Simulation summary

Within optB86b-vdW, an antiparallel bilayer of GaSe-type AlS in AbbA AccA stacking (sites lettered from the bottom, anions in capitals) (remark: not checked against measurements) is found to have an energy relative to AbbA BaaB stacking of 59.51 meV per unit cell and a spacing of the atomic planes bounding the van der Waals gap of 3.717 angstrom.
Within r2SCAN+rVV10, a bilayer of GaSe-type In2SeTe (Se-In-In-Te from the bottom) with its upper layer shifted 5/6 of the cell's long diagonal from AbbA AccA stacking (sites lettered from the bottom, anions in capitals, AbbA BaaB is at 1/3) (remark: not checked against measurements) is found to have an energy relative to AbbA BaaB stacking of 58.90 meV per unit cell, a spacing of the atomic planes bounding the van der Waals gap of 3.713 angstrom and a ΔV (top vacuum − bottom vacuum) of 556.7 mV.